Simulation summary

thallium manganese tin telluride (Tl2MnSnTe4) (I-42m)
functional: r²SCAN+rVV10
net magnetization: 0.00 μB/atom

Ca2Cu7Al3 (P2/m)
functional: r2SCAN
volume: 15.7 Å³/atom

calcium tin iodide (CaSnI4) (C2/m)
functional: HSE06
net magnetization: 0.00 μB/atom

ordered Mg0.8Cd0.2Te (P3m1)
functional: r²SCAN+rVV10
volume: 33.7 Å³/atom

(0001)-oriented BiSiTe3 surface (P-31m)
functional: r²SCAN+rVV10
IP: 5.29 eV

Cr3Pt5 intermetallic (Cmmm)
functional: r2SCAN
maximum magnetic moment on an individual atom: 3.09 μB
spontaneous magnetization: 0.32 T
abs(P(EF)): 28 %
lowest energy among non-FM spin configurations, referenced to FM: -231 meV per magnetic atom

barium bismuth oxide (Ba4Bi2O) (I4mm)
functional: r2SCAN
phononic thermal conductivity κph parallel to the crystallographic a axis at room temperature from the BTE at the r2SCAN level: 1.47 W/(m·K)
b-axis lattice thermal conductivity at room temperature from the Boltzmann transport equation with r2SCAN: 1.47 W/(m·K)
lattice thermal conductivity along the c axis at room temperature (BTE, r2SCAN): 0.71 W/(m·K)
cutoff MFP giving half of the total lattice thermal conductivity at room temperature by the BTE with the r2SCAN meta-GGA: 13.9 nm
r2SCAN-BTE orientationally averaged lattice thermal conductivity at room temperature in the isotopically pure limit: 1.22 W/(m·K)
four-phonon scattering fraction for heat-carrying modes at room temperature from the Boltzmann transport equation with r2SCAN: 13.4 %

Sn4Se4Br (I4/m)
functional: r²SCAN+rVV10
net magnetization: 0.00 μB/atom

Ba4Tm6O13 (Iba2)
functional: r2SCAN
density: 7.66 g/cm3
energy relative to the most stable decomposition products: 73 meV/atom

NOF (P21/m)
functional: the Bethe-Salpeter equation for an X-ray absorption spectrum (on r²SCAN's bands)
O K-edge XANES first-peak cross section (BSE): 4.82 Mb

Sc3Mg2Pd3 intermetallic (P63/mcm)
functional: r2SCAN
spread of the SC gap Δ(k) over the FS (r2SCAN, incl. any SOC correction): 43 %
intrinsic London penetration depth from r²SCAN, with any correction for spin-orbit coupling: 85 nm
clean-limit coherence length (r2SCAN, with any SOC correction): 101 nm
r2SCAN λ⟨ω²⟩ with spin-orbit correction where applied: 161 meV²
Allen-Dynes logarithmic average frequency ωln (r2SCAN, any SOC correction included): 12.5 meV

ordered Cd0.2Zn0.8Te (P3m1)
functional: Boltzmann equation in r²SCAN+rVV10
relative coherence contribution to the lattice thermal conductivity at room temperature (BTE, r2SCAN): 2.51 %
κL anisotropy (max/min) at room temperature from the r²SCAN phonon BTE: 1.75
smallest eigenvalue of the κL tensor at room temperature (r2SCAN-BTE): 3.95 W/(m·K)
average phonon broadening relative to mode frequency at room temperature from the BTE with the r2SCAN functional: 1.34 %
average κL at room temperature (BTE, r2SCAN): 5.92 W/(m·K)

mercury selenide (Hg5Se) (C2/m)
functional: r²SCAN+rVV10
volume: 25.1 Å³/atom

Sc8RuAg2 intermetallic (C2/m), (112) face
functional: r2SCAN
surface energy γ: 1.23 J/m2

strontium palladium oxide (SrPd3O6) (Cmmm)
functional: r²SCAN+rVV10
formation energy from the elements: -1.15 eV/atom

CuAu-ordered GaSb0.5As0.5
functional: HSE06
calculated band-gap energy: 0.66 eV
experimental value: GaSb0.5As0.5 (alloy, F-43m): band gap 0.81 eV